Simulation summary

Mo4Al in I4/m | EAM (force field) | elastic stiffness coefficient c44 80.90 GPa | isotropic Poisson ratio (VRH) 0.293 | longitudinal sound speed in the polycrystalline material 5.883 km s⁻¹ | speed of sound (shear waves, polycrystal) 3.184 km s⁻¹ | elastic-constant Debye temperature TD 419.9 K
C2H6N4Se2 in P21/c, (001) plane strained biaxially by +0.5% | rVV10 (remark: doubtful: the cell may not be fully relaxed) | mh* (harmonic average over directions) 1.270 m₀ | strain energy Es 0.106 meV/atom | average in-plane stress (tensile positive) 0.018 GPa
NaPbCoH6 in F-43m | SCAN | calculated VBM–CBM gap 1.9 eV
GeCO4 in I-4 | HSE06 | elastic stiffness coefficient c33 116.1 GPa | elastic stiffness coefficient c44 54.02 GPa | isotropic Poisson ratio (VRH) 0.228 | longitudinal sound speed in the polycrystalline material 5.795 km s⁻¹ | speed of sound (shear waves, polycrystal) 3.441 km s⁻¹ | elastic-constant Debye temperature TD 508.3 K
RhCo6Al in P-6m2 | PET-OMat-S (machine-learned potential) | elastic stiffness coefficient c44 66.61 GPa | isotropic Poisson ratio (VRH) 0.217 | longitudinal sound speed in the polycrystalline material 4.822 km s⁻¹ | speed of sound (shear waves, polycrystal) 2.898 km s⁻¹ | elastic-constant Debye temperature TD 423.2 K
FeGaAl in I4mm, under an applied pressure of 2 GPa | HSE06 | relative volume change -1.176 %
MgPd3Cu2 in P-3m1, +4.5% biaxial strain parallel to (10-10), zero out-of-plane strain | r²SCAN | R at 589 nm 61.36 % | RI at 589 nm 2.207 | k (589 nm) 3.544 | RI at 193 nm 0.985 | k (193 nm) 1.284
AuSn4InSb4 in P2, under an applied pressure of 4.5 GPa | PBEsol | cell volume per atom 25 Å³ per atom